First-principles data

formula & symmetry & theory & result \\
\hline
Ba$_2$LaNbO$_6$ & No. 12 & r2SCAN & m$_h$* (⊥ bc plane) 2.3 m0; effective hole mass along the crystallographic c axis 2.4 m0; b-axis hole effective mass 4.7 m0 \\
ScInSeS & No. 160 & r2SCAN & G 20.0 GPa; Young's modulus (Y) 49.4 GPa; transverse contraction ratio 0.24; ρ$_{calc}$ 4.60 g/cm3; bulk modulus −V(∂P/∂V) 30.3 GPa; universal anisotropy index A^U 1.1 \\
Sb$_2$As & No. 12 & r2SCAN+rVV10 & G 24.9 GPa; Young's modulus (Y) 62.7 GPa; transverse contraction ratio 0.26; ρ$_{calc}$ 6.67 g/cm3; bulk modulus −V(∂P/∂V) 40.3 GPa; universal anisotropy index A^U 6.0 \\
CsCd(SCN)$_3$ & No. 14 & r2SCAN & computed minimum direct band gap 3.51 eV \\
C9H12N4O & P21 & r2SCAN+rVV10 & electron DOS effective mass 11 m0; effective density of states in the conduction band at room temperature 8.9e+20 per cm³; ΔE to next CB 0.00 eV; hole effective mass m$_p$* 4.2 m0; DOS effective mass m*$_{DOS}$ (holes) 12 m0; effective density of states for holes at room temperature 1e+21 per cm³ \\
T-gadolinium tantalate & - & r2SCAN & ab-plane effective electron mass 4.3 m0; electron effective mass along c 36 m0 \\
Sc$_2$TiAuO & No. 123 & r2SCAN & V$_{zz}$(Sc) 1.18 ×10²¹ V/m²; EFG asymmetry parameter η at the Sc site 0.42; Sc quadrupolar coupling constant C$_Q$ (absolute value) 6.29 MHz; position of the highest-frequency peak in the scandium NQR spectrum 1.32 MHz; V$_{zz}$(Ti) -3.64 ×10²¹ V/m²; EFG asymmetry parameter η at the Ti site 0.00 \\
RbSe3SnSr & Cmcm, orthorhombic & r2SCAN+rVV10 & visible light transmittance of a 10 nm film 89 %; bandwidth of hyperbolic dispersion 1.44 eV; absorptive part ε$_2$ of the interband dielectric function averaged from 800 to 2500 nm 0.00 \\